Simulation summary

We ran GGA-PBEsol on In3P2As (space group P3m1) and found that its mean atomic volume is 26.3 Å³/atom.
We ran GGA-PBEsol on Ni3AgAl4 (space group Cmmm) (+1.5% equibiaxial strain in (001), other strain components zero) (remark: doubtful) and found that its E(ε) − E(0) is 5.413 meV atom⁻¹.
We ran GGA-PBEsol on ordered Zn2Ge0.5Si0.5O4 (space group I-4) and found that its frequency of the lowest Γ-point optical mode (negative values denote imaginary frequencies) is 90.00 cm⁻¹.
When a 2D sheet of AlBSb2 is calculated with PET-OMat-S (machine-learned potential), the average two-dimensional elastic modulus E_2D is 48.10 N/m.
We ran r²SCAN on NiCo2Se4 (space group Fd-3m) (biaxially strained by -1% in the (001) plane) and found that its density of states within about 0.4 eV of the Fermi energy is 0.464 states/eV per atom.
We ran LDA on TiMoN2 (space group P-3m1) (on the lattice of ZrMoN2) (remark: doubtful) and found that its density of states within about 0.2 eV of the Fermi energy is 0.304 states/eV per atom.
When Ca3P4 (space group Fdd2) is calculated with GGA-PBE, the direction-averaged hole mass m_h (harmonic mean) is 1.306 m_e, the G_H is 30.86 GPa, the E_VRH is 76.47 GPa, the Poisson's ratio (Voigt–Reuss–Hill average) is 0.239 and the longitudinal sound speed in the polycrystalline material is 5.939 km/s.
When a sheet of CdBr2 is calculated with GGA-PBEsol, the E_vac − E_VBM is 7.19 eV.
We ran GGA-PBEsol on ordered CuIn0.5Ga0.5O2 (space group P-3m1) and found that its G_H is 44.39 GPa, its E_VRH is 121.1 GPa, its elastic constant C11 is 191.7 GPa, its elastic constant C12 is 86.81 GPa and its elastic constant C13 is 113.5 GPa.
When ordered Si1.5Sn0.5C (space group P3m1) (biaxially strained by +1.2% in the (0001) plane) is calculated with r²SCAN, the mean atomic volume is 16.1 Å³/atom.
When SnSiN2O (space group Cc) is calculated with GGA-PBEsol, the G_H is 48.54 GPa, the E_VRH is 118.2 GPa, the Poisson's ratio (Voigt–Reuss–Hill average) is 0.217, the longitudinal sound speed in the polycrystalline material is 5.619 km/s and the isotropic aggregate V_S is 3.378 km/s.
We ran HSE on C (space group Ia-3) and found that its calculated E_gap is 3.50 eV. Measurements on C (diamond, Fd-3m) find a band gap of 5.45 eV (298 K).
We ran GGA-PBE on a 2D sheet of ordered MgI1.25Br0.75 (strained +1.5% along both in-plane axes) and found that its calculated smallest direct gap is 3.764 eV.
When Ga8P7As (space group R3) (-2% biaxial strain in the (0001) plane) is calculated with GGA-PBE, the calculated E_gap is 0.26 eV.
When Cu2SnBi (space group P-6m2) is calculated with PET-OMat-S (machine-learned potential), the G_H is 27.67 GPa, the E_VRH is 73.68 GPa, the elastic constant C11 is 104.9 GPa, the elastic constant C12 is 63.05 GPa, the elastic constant C13 is 52.07 GPa and the elastic constant C33 is 110.9 GPa.
When PbSc2TiO6 (space group R32) is calculated with r²SCAN, the calculated smallest direct gap is 2.139 eV.